With LAK on r²SCAN geometries, we obtain for an O atom (bonded to 1 In, 1 Ga and 1 Zn; 2.97 Å from the defect) at an O vacancy (charge +2; the missing O was bonded to 2 Ga and 1 Zn; nearest metals Zn at 1.9 Å, Ga at 2.1 Å, Ga at 2.7 Å, In at 3.6 Å and Ga at 3.8 Å) in InGaZnO4 in the amorphous phase (remark: such values missed their lab check; a learned potential made the glass; includes a lasting rearrangement of the glass) a NQCC C_Q for ¹⁷O of 4.25 MHz. With PBEsol ΔSCF on r²SCAN+rVV10 geometries, we obtain for a Sn atom (in C4H13N2Sn; bonded to H and 2 N, and to O of the surface) of the adsorbed product of the step O-Sn(NMe2)3* → O-SnH(NMe2)2* + MeN=CH2 (earlier: Sn(NMe2)4 binds at O-H and loses NMe2 as HNMe2) on α-cristobalite SiO2(101) with 4.9 Q³ silanols/nm² (at a coverage of 0.61/nm²) (remark: its lab check passed, but had no case like this; its calibration, in a metal, may not carry over; the product may have lower forms) a BE(Sn 3d5/2) relative to E_vac of the surface prior to adsorption (single-line experimental calibration) of 492.93 eV. With r²SCAN ΔSCF on r²SCAN+rVV10 geometries, we obtain for a C atom (bonded to 2 H, N and C; one of 2 alike) of intact adsorbed SiMe3(NEt2) on bare Mo(110) (coverage 0.89 per nm²) (remark: not checked against measurements) a core-level C 1s binding-energy shift (relative to C bonded to 2 H, N and C in gaseous SiMe3(NEt2), after adding the adsorbate-free surface's work function) of -0.47 eV, an initial-state part of the C 1s shift (relative to C bonded to 2 H, N and C in gaseous SiMe3(NEt2), after adding the adsorbate-free surface's work function) of 1.98 eV and a final-state (screening) part of the C 1s shift (relative to C bonded to 2 H, N and C in gaseous SiMe3(NEt2), after adding the adsorbate-free surface's work function) of -2.45 eV. Calculations on the reaction cyclo[CH2CH2CH2CH2CHCH]* → cyclo[CH2CH2CH2CHCHCH]* + H* on Ru(10-11) with RPBE//rev-vdW-DF2 (remark: not checked against measurements) yield a ΔE_rxn (species adsorbed separately) of -0.08 eV. Calculations on the band of the rock of CH3 bonded to Si (mixed with the antisymmetric Si-C stretch of CH3 bonded to Si; the 3rd highest in wavenumber of 3 such; 3 modes per cell) at the reacting site after the step O-H* + SiMe3(NMe2) → O-SiMe3* + HNMe2 on hydroxylated monoclinic HfO2(-111), with 2.3 terminal OH and 2.3 bridging OH per nm² (1.3 nm² cell) with DFT (PBEsol) (remark: not checked against measurements; the product may have lower forms; rough, from few k-points) yield an IR band intensity per simulation cell (sum over both field directions parallel to the surface) of 12 km/mol.